When an O atom (neighbours Zn at 1.87 Å (which has 3 O), Ga at 1.94 Å (5 O), In at 2.18 Å (6 O), Ga at 2.20 Å (5 O); 2.79 Å from the defect) at an O vacancy (charge +2; the missing O was bonded to 1 Ga and 2 Zn; nearest metals Zn at 2.2 Å, Zn at 2.4 Å, Ga at 2.5 Å, Ga at 2.7 Å and Ga at 2.7 Å) in a-InGaZnO4 model prepared by cooling at 270 K/ps is calculated with HSE06 ΔSCF on r2SCAN geometries (remark: not checked against measurements; a learned potential made the glass; includes a lasting rearrangement of the glass; without the cell's charged background, about 0.2 eV higher per unit of positive charge), the O 1s core-level shift (CLS) from the mean O binding energy in the pristine film is 0.49 eV.